Calculated properties

With RPBE, we obtain for a single Zn atom adsorbed on Fe(100) a distance to the nearest Fe atom (at the easiest hop's saddle) of 2.57 Å, a height above the clean surface's outermost atom (at the easiest hop's saddle) of 2.27 Å, a Bader charge (at the easiest hop's saddle) of -0.04 e and a magnitude of its Hirshfeld spin moment (at the easiest hop's saddle) of 0.13 μB.